At the r2SCAN meta-GGA level, LuNi<sub>5</sub> (space group P6/mmm, #191) shows a mean Bader basin volume V<sub>Bader</sub> of Lu of 13.7 Å³ and a mean Bader basin volume V<sub>Bader</sub> of Ni of 12.8 Å³.
According to r2SCAN+rVV10, Se<sub>3</sub>SiSn (space group P2<sub>1</sub>/c, #14) has a mean Bader basin volume V<sub>Bader</sub> of Sn of 27.5 Å³, a mean Bader basin volume V<sub>Bader</sub> of Si of 8.5 Å³ and a mean Bader basin volume V<sub>Bader</sub> of Se of 33.8 Å³.
At the r2SCAN+U level, langasite Ba<sub>3</sub>Co<sub>3</sub>O<sub>14</sub>P<sub>2</sub>Te shows a mean Bader basin volume V<sub>Bader</sub> of Ba of 24.6 Å³, a mean Bader basin volume V<sub>Bader</sub> of Co of 10.8 Å³, a mean Bader basin volume V<sub>Bader</sub> of P of 2.9 Å³, a mean Bader basin volume V<sub>Bader</sub> of Te of 8.5 Å³ and a mean Bader basin volume V<sub>Bader</sub> of O of 15.2 Å³.
According to r2SCAN meta-GGA, Au<sub>3</sub>Ca<sub>2</sub>In (space group Imm2, #44) has a mean Bader basin volume V<sub>Bader</sub> of Ca of 14.6 Å³, a mean Bader basin volume V<sub>Bader</sub> of Au of 30.4 Å³ and a mean Bader basin volume V<sub>Bader</sub> of In of 29.7 Å³.
At the r2SCAN meta-GGA level, Eu6ReO12 (space group R-3) shows a mean Bader basin volume V<sub>Bader</sub> of Eu of 15.7 Å³, a mean Bader basin volume V<sub>Bader</sub> of Re of 8.8 Å³ and a mean Bader basin volume V<sub>Bader</sub> of O of 14.4 Å³.
According to r2SCAN+U, CoCsF<sub>3</sub> (space group C2/m, #12) has a mean Bader basin volume V<sub>Bader</sub> of Cs of 31.7 Å³, a mean Bader basin volume V<sub>Bader</sub> of Co of 9.2 Å³ and a mean Bader basin volume V<sub>Bader</sub> of F of 14.1 Å³.
At the r2SCAN meta-GGA level, RuIr2Cu (space group P4/mmm) shows a mean Bader basin volume V<sub>Bader</sub> of Ru of 12.3 Å³, a mean Bader basin volume V<sub>Bader</sub> of Ir of 15.6 Å³ and a mean Bader basin volume V<sub>Bader</sub> of Cu of 10.2 Å³.
According to r2SCAN meta-GGA, BeH<sub>4</sub>Ra (space group Ama2, #40) has a mean Bader basin volume V<sub>Bader</sub> of Ra of 31.7 Å³, a mean Bader basin volume V<sub>Bader</sub> of Be of 2.2 Å³ and a mean Bader basin volume V<sub>Bader</sub> of H of 13.3 Å³.